Computed values

r²SCAN+rVV10 predicts that (cyclopentadienyl)tris(dimethylamido)hafnium adsorbed on a full inhibitor layer of octylphosphonic acid (bound by OctPO3H2 → PC8H18O3* + ½ H2; 5.4 per nm²) on clean W(110) surface (in-plane cell area 1.48 nm²) has a closest H···H contact between the adsorbed molecule and the inhibitor layer of 2.18 angstrom, a precursor Hf height above the top non-hydrogen atom of the undisturbed layer of 3.2 angstrom and a Q_Bader(adsorbate) of 0.01 e.
r²SCAN+rVV10 predicts that (1-ethyl-1,4-cyclohexadiene)(ethylbenzene)ruthenium adsorbed on a full inhibitor layer of butanethiol (bound by BuSH → C4H9S* + ½ H2; 5.7 per nm²), less one molecule per cell, on clean Ru(0001) surface (in-plane cell area 1.57 nm²) has a closest H···H contact between the adsorbed molecule and the inhibitor layer of 2.17 angstrom, a precursor Ru height above the top non-hydrogen atom of the undisturbed layer of 2.2 angstrom and a Q_Bader(adsorbate) of 0.01 e.
r²SCAN+rVV10 gives bis(ethylcyclopentadienyl)ruthenium adsorbed on a full inhibitor layer of benzotriazole (bound by benzotriazole → C6H4N3* + ½ H2; 4.7 per nm²) on clean Cu(111) surface (in-plane cell area 1.48 nm²) a closest H···H contact between the adsorbed molecule and the inhibitor layer of 2.17 angstrom, a precursor Ru height above the top non-hydrogen atom of the undisturbed layer of 3.2 angstrom and a Q_Bader(adsorbate) of 0.00 e.
r²SCAN+rVV10 gives tricarbonyl(2,3-dimethylbutadiene)ruthenium adsorbed on a full inhibitor layer of trimethoxy(propyl)silane (bound by Si(nPr)(OMe)3 → SiC5H13O2* + CH3O*; 1.7 per nm²) on bare TiN(100) (1.78 nm² cell) (remark: its electronic state is in doubt) a closest H···H contact between the adsorbed molecule and the inhibitor layer of 2.22 angstrom, a precursor Ru height above the top non-hydrogen atom of the undisturbed layer of 2.7 angstrom and a Q_Bader(adsorbate) of -0.02 e.